* cubic OsSi (osmium monosilicide) (Pm-3m), isolated 1.78 nm thick (111) slab, atomic layers: 21, termination: Si on both faces: PBEsol + non-self-consistent spin-orbit coupling on rescaled r2SCAN geometries density of states at the Fermi level 0.277 states/(eV atom)
* TiAl (P4/mmm), randomly placed interstitial O atoms, 5.9 per 100 lattice sites: LDA on PBEsol geometries density of states at the Fermi level 0.80 states/(eV atom)
* orthorhombic PdSi (palladium monosilicide) (Pnma), isolated 0.17 nm thick (010) slab, 1 monolayer: PBEsol on rescaled r2SCAN geometries (remark: as cut, the layer is separate chains rather than a bonded sheet; partly reconstructed from the ideal cut) density of states at the Fermi level 0.910 states/(eV atom)
* cubic Cu (copper) (Fm-3m), random distribution of Re on the Cu sublattice, 2.9 for every 100 atomic sites of the perfect crystal: r2SCAN on PBEsol geometries density of states at the Fermi level 0.33 states/(eV atom)
* TaSi2 (P6222), free-standing 0.43 nm thick (10-11) film, 11 atomic layers, both faces Si-terminated and cut 0.67 Å above the next Si layer: PBEsol on rescaled r2SCAN geometries (remark: functionals differ widely on its moments) density of states at the Fermi level 0.891 states/(eV atom)
* orthorhombic TiSi (titanium monosilicide) (Pnma), random distribution of interstitial carbon, 6.2 for every 100 atomic sites of the perfect crystal: PBEsol (remark: the interstitials may not be on their most stable site) density of states at the Fermi level 0.41 states/(eV atom)
* cubic Al3Sc (scandium trialuminide) (Pm-3m), random distribution of P on the Al sublattice, 12.0 defects per 100 lattice sites, i.e. 16% of the Al sublattice: PBEsol density of states at the Fermi level 0.40 states/(eV atom)
* Mo60Si15C25 in amorphous form, generated by melt quenching: LDA on PBEsol geometries (remark: some light atoms bonded to each other; a learned potential made the glass) density of states at the Fermi level 0.55 states/(eV atom)
* orthorhombic IrSi (iridium monosilicide) (Pnma), isolated 1.94 nm thick (100) slab, 21 atomic planes, both surfaces ending in Si 1.00 Å above the adjacent Ir plane as cut: r2SCAN density of states at the Fermi level 0.391 states/(eV atom)
* orthorhombic ZrSi2 (zirconium disilicide) (Cmcm), disorder due to antisite defects, S_LRO = 0.49, versus 1 for the ordered crystal and 0 for random site occupancy: LDA on PBEsol geometries (remark: the lattice partly rebuilt itself on relaxing; a cell changed shape, which a film might not allow; not fully relaxed) density of states at the Fermi level 0.44 states/(eV atom), excess energy per atom over the defect-free crystal 0.354 eV/atom
* Ag (Fm-3m), free-standing 1.19 nm thick (111) film, 5 atomic layers, with 6.9 F atoms/nm² adsorbed in an ordered layer on the top face: r2SCAN DOS(E_F) normalised by the number of atoms in the conductor 0.270 states/(eV atom)
* tetragonal CuAl2 (copper dialuminide) (I4/mcm), isolated 3.11 nm thick (110) slab, 29 atomic layers, Al termination on both faces, as-cut d_12 = 1.35 Å to the subsurface Al layer, ordered O overlayer on the top face, coverage 4.9 atoms nm⁻²: PBEsol on rescaled r2SCAN geometries DOS(E_F) normalised by the number of atoms in the conductor 0.350 states/(eV atom)
* Nb3Al (Pm-3n), free-standing 1.24 nm thick (100) film, 9 atomic layers, both faces Al/Nb-terminated: r2SCAN (remark: magnetic here, unlike the bulk, perhaps spuriously; functionals differ widely on its moments) density of states at the Fermi level 1.04 states/(eV atom)
* hexagonal Ru (ruthenium) (P63/mmc), random distribution of Zr on the Ru sublattice, 3.1 for every 100 atomic sites of the perfect crystal: r2SCAN on PBEsol geometries density of states at the Fermi level 0.76 states/(eV atom)
* cubic W (tungsten) (Im-3m), random distribution of Re on the W sublattice, 6.0 for every 100 atomic sites of the perfect crystal: r2SCAN on PBEsol geometries density of states at the Fermi level 0.49 states/(eV atom)
* Al2Sc (Fd-3m), free-standing 0.36 nm thick (110) film, 3 atomic layers, both faces Al-terminated: r2SCAN (remark: magnetic here, unlike the bulk, perhaps spuriously) density of states at the Fermi level 0.542 states/(eV atom)
* cubic Al (aluminum) (Fm-3m), random distribution of Sn on the Al sublattice, 5.8 for every 100 atomic sites of the perfect crystal: LDA on PBEsol geometries density of states at the Fermi level 0.42 states/(eV atom)
* Mo60Si15O25 in amorphous form, generated by melt quenching: LDA on PBEsol geometries (remark: a learned potential made the glass) density of states at the Fermi level 0.54 states/(eV atom)
* cubic RuAl (ruthenium aluminide) (Pm-3m), isolated 4.01 nm thick (110) slab, 19-atomic-layer-thick film: RPBE on rescaled r2SCAN geometries (remark: a slightly lower magnetic state may exist) density of states at the Fermi level 0.902 states/(eV atom)
* Ta2Si (I4/mcm), free-standing 0.73 nm thick (110) film, 7 atomic layers, both faces Ta-terminated and cut 0.75 Å above the next Si layer: r2SCAN density of states at the Fermi level 0.530 states/(eV atom)
* amorphous Ir65Ti35, melt-quenched: LDA on PBEsol geometries (remark: a learned potential made the glass) density of states at the Fermi level 0.72 states/(eV atom)
* orthorhombic AlCu3 (Pmmn), free-standing [001] NW (diameter 0.64 nm), 12 atoms per axial period (Al3Cu9), setting with b longer than a: r2SCAN (remark: partly reconstructed from the ideal cut; another spin state competes) density of states at the Fermi level 0.541 states/(eV atom)
* OsAl (Pm-3m), free-standing 0.64 nm thick (110) film, 3 atomic layers: PBEsol on rescaled r2SCAN geometries density of states at the Fermi level 1.10 states/(eV atom)
* CoSi (P213), antisite disorder, long-range order parameter 0.75, where 1 is ordered and 0 random, begun with parallel moments: r2SCAN on PBEsol geometries (remark: this functional tends to overestimate metals' moments) density of states at the Fermi level 0.40 states/(eV atom), excess energy per atom over the defect-free crystal 0.245 eV/atom
* cubic Ir (iridium) (Fm-3m), random distribution of S on the Ir sublattice, 2.9 for every 100 atomic sites of the perfect crystal: LDA on PBEsol geometries (remark: not fully relaxed) density of states at the Fermi level 0.89 states/(eV atom)
* cubic TaC (tantalum carbide) (Fm-3m), free-standing [110] NW (diameter 0.6 nm), Ta4C4 per period, 8 atoms in total: r2SCAN (remark: magnetic here, unlike the bulk, perhaps spuriously) density of states at the Fermi level 0.0896 states/(eV atom)
* Ta36Al54C10 in amorphous form, generated by melt quenching: LDA on PBEsol geometries (remark: a learned potential made the glass) density of states at the Fermi level 0.45 states/(eV atom)
* Al3Ir (P63/mmc), free-standing 0.56 nm diameter [10-10] nanowire, 12 atoms per repeat, as Al9Ir3: PBEsol + non-self-consistent spin-orbit coupling on rescaled r2SCAN geometries (remark: partly reconstructed from the ideal cut) broadened density of states at the Fermi level (E_F in the band gap) 0.390 states/(eV atom)
* cubic Ni3Al (trinickel aluminide) (Pm-3m), disorder due to antisite defects, degree of long-range order 0.74 on a scale from 0 (random) to 1 (ordered), ferromagnetic initial guess: PBEsol (remark: any ferromagnetism of this host is weak, and may not be real) density of states at the Fermi level 0.98 states/(eV atom), excess energy per atom over the defect-free crystal 0.054 eV/atom
* orthorhombic AlZr (Cmcm), disorder due to antisite defects, S_LRO = 0.00, versus 1 for the ordered crystal and 0 for random site occupancy: r2SCAN on PBEsol geometries (remark: the lattice partly rebuilt itself on relaxing; a cell changed shape, which a film might not allow) density of states at the Fermi level 0.67 states/(eV atom), excess energy per atom over the defect-free crystal 0.223 eV/atom
* Pd2Al3 (P-3m1), free-standing 0.74 nm diameter [10-10] nanowire, 20 atoms per repeat, as Al12Pd8: PBEsol + non-self-consistent spin-orbit coupling on rescaled r2SCAN geometries (remark: partly reconstructed from the ideal cut; a lower structure may have been missed) density of states at the Fermi level 0.510 states/(eV atom)
* cubic AlSc (Pm-3m), isolated 0.72 nm thick (110) slab, 3-atomic-layer-thick film: PBEsol on rescaled r2SCAN geometries density of states at the Fermi level 1.14 states/(eV atom)